Computed values

We ran HSEsol on Mg11Hg4GeTe16 (P1) and found that its average volume per atom is 33.0 A^3/atom. When α-VO(SO4) is calculated with r2SCAN+U+rVV10, the compression modulus is 62 GPa. When Cs2GaTaSe4S (C2/m) is calculated with r2SCAN+rVV10, the average volume per atom is 35.3 A^3/atom. When RbLiHfS3 (Cmcm) is calculated with DD-r2SCANH with spin-orbit coupling, the calculated bandgap energy is 3.03 eV. When the Cs2TaNbN4 (101) surface (I-4) is calculated with r²SCAN (remark: may be polar), the specific surface energy is 1.25 J/m². When CsK4Zr8W52Bi8 (P4/mmm) is calculated with r2SCAN+rVV10, the calculated bandgap energy is 0.00 eV. When Co2NiBe3 (P-3m1) is calculated with r²SCAN (remark: the magnetic order is undecided), the highest magnetic moment on any atom is 0.26 μ_B, the saturation magnetic polarisation J_s is 0.00 T, the absolute spin polarisation at the Fermi level is 0.00 % and the energy change from FM to the most stable non-FM ordering is -1 meV per magnetic atom. When GdHf6NbO16 (P1) is calculated with r²SCAN, the ΔE_f is -3.65 eV per atom.